Formula & Symmetry & Method & Worst-axis ρ$_{0λ}$ [×10⁻¹⁶ Ω m²] \\
\hline
barium gold arsenide Ba$_2$Au$_7$As & P-4m2, No. 115 & r²SCAN & 55.6 \\